Calculated properties

In3AlSbAs3 (Pm) by r²SCAN (remark: doubtful: the gap is so narrow that the bands may be inverted) → average electron effective mass 0.03 m_e
CaClI (C2/m), uniaxial strain ε = +3% along [001] by HSE06+D3 → mean atomic volume 36.5 Å3/atom
CuInTe2 (I-42d), +1.8% shear strain between [110] and [001] by CHGNet 0.3.0 (machine-learned potential) (remark: without LO-TO splitting) → ω_max(Γ) 143 cm-1
LaAuSe2 (C2/m) by PBEsol → mean atomic volume 28.8 Å3/atom
HfS (I41md) by MS1 → structural energy difference relative to the P-6m2 form 26.32 meV/atom
Cu4Sn (I4/m), biaxially strained by +0.8% in the (001) plane by LDA → DOS near EF (about ±0.2 eV) 0.262 states/eV per atom
LaTi2PdAu (I4mm) by PBEsol → bulk elastic modulus 108 GPa
ZnHgSe2 (Cm), uniaxial strain ε = +2% along [001] by SOGGA11 (remark: without LO-TO splitting) → ω_max(Γ) 190 cm-1